Simulation summary

We ran PBE0-D3(BJ)//ωB97X-D3(BJ) on the gas-phase dissociative ionization e⁻ + AlEt2 → AlEt + C2H5⁺ + 2 e⁻ (remark: not checked against measurements) and found that its reaction threshold energy from thermochemistry at 0 K is 9.90 eV.

We ran B2GP-PLYP-D3(BJ)//ωB97X-D3(BJ) on the gas-phase dissociative ionization e⁻ + SiF(NHMe) → SiF + NHMe⁺ (rearranged) + 2 e⁻ (remark: not checked against measurements) and found that its reaction threshold energy from thermochemistry at 0 K is 10.33 eV.

We ran r2SCAN-D4//ωB97X-D3(BJ) on the gas-phase dissociative ionization e⁻ + ZnEt(OiPr) → Zn(OiPr) + C2H5⁺ + 2 e⁻ (remark: not checked against measurements) and found that its reaction threshold energy from thermochemistry at 0 K is 10.99 eV.

We ran r2SCAN-D4//ωB97X-D3(BJ) on the gas-phase dissociative electron attachment e⁻ + TaCl3(NMe2) → TaCl2(NMe2)⁻ + Cl (remark: not checked against measurements; a ground state's spin is unsure) and found that its reaction threshold energy from thermochemistry at 0 K is 3.92 eV.

We ran CCSD(T)//ωB97X-D3(BJ) on the gas-phase ion-pair formation e⁻ + AsH2(CF3) → AsH(CF3)⁺ (rearranged) + H⁻ + e⁻ (remark: not checked against measurements) and found that its reaction threshold energy from thermochemistry at 0 K is 11.22 eV.

We ran PBE0-D3(BJ)//ωB97X-D3(BJ) on the gas-phase ion-pair formation e⁻ + ZnEt2(OMe2) → ZnEt(OMe2)⁺ + C2H5⁻ + e⁻ (remark: not checked against measurements) and found that its reaction threshold energy from thermochemistry at 0 K is 8.30 eV.

When the gas-phase dissociative ionization e⁻ + Rh(iPr-amd)(CO)2 → Rh(iPr-amd)(CO)⁺ + CO + 2 e⁻ (iPr-amd: N,N'-diisopropylacetamidinato) is calculated with B2GP-PLYP-D3(BJ)//ωB97X-D3(BJ) (remark: not checked against measurements), the reaction threshold energy from thermochemistry at 0 K is 9.28 eV.

We ran CCSD(T)//ωB97X-D3(BJ) on the gas-phase dissociative electron attachment e⁻ + Si(iBu)Cl2 → SiCl2⁻ + iBu (remark: not checked against measurements) and found that its reaction threshold energy from thermochemistry at 0 K is 0.78 eV.

We ran ωB97M-V//ωB97X-D3(BJ) on the gas-phase dissociative ionization e⁻ + PbBr2 → PbBr + Br⁺ + 2 e⁻ (remark: not checked against measurements) and found that its reaction threshold energy from thermochemistry at 0 K is 14.49 eV.

We ran ωB97M-V//ωB97X-D3(BJ) on the gas-phase dissociative ionization e⁻ + CF3Br → CF3⁺ + Br + 2 e⁻ and found that its reaction threshold energy from thermochemistry at 0 K is 11.89 eV.

We ran CCSD(T)//ωB97X-D3(BJ) on F⁻ formation from gaseous WSF$_3$ by electron-induced ion-pair dissociation, leaving WSF$_2$⁺ (remark: not checked against measurements; some of this molecule's thresholds have a large triples correction) and found that its reaction threshold energy from thermochemistry at 0 K is 10.21 eV.

When the gas-phase ion-pair formation e⁻ + GaBr2I → GaBr2⁺ + I⁻ + e⁻ is calculated with r2SCAN-D4//ωB97X-D3(BJ) (remark: not checked against measurements), the reaction threshold energy from thermochemistry at 0 K is 7.75 eV.

We ran B2GP-PLYP-D3(BJ)//ωB97X-D3(BJ) on the gas-phase dissociative electron attachment e⁻ + CoCl(NH2) → CoCl + NH2⁻ (remark: not checked against measurements; an electronic state is unsure; spin-contaminated) and found that its reaction threshold energy from thermochemistry at 0 K is 3.10 eV.

We ran CCSD(T)//ωB97X-D3(BJ) on the gas-phase ion-pair formation e⁻ + Mo(allyl)(CO) → Mo(allyl)⁻ + CO⁺ + e⁻ (remark: not checked against measurements; some of this molecule's thresholds have a large triples correction; a ground state's spin is unsure) and found that its reaction threshold energy from thermochemistry at 0 K is 14.89 eV.

When the gas-phase dissociative ionization e⁻ + ZrCl2(NH2) → ZrCl(NH2) + Cl⁺ + 2 e⁻ is calculated with CCSD(T)//ωB97X-D3(BJ) (remark: not checked against measurements; a ground state's spin is unsure), the reaction threshold energy from thermochemistry at 0 K is 18.37 eV.

When e + SiHCl$_2$I → I + SiHCl$_2$+ + 2e (dissociative ionization, gas phase) is calculated with B2GP-PLYP-D3(BJ)//ωB97X-D3(BJ) (remark: not checked against measurements), the reaction threshold energy from thermochemistry at 0 K is 10.88 eV.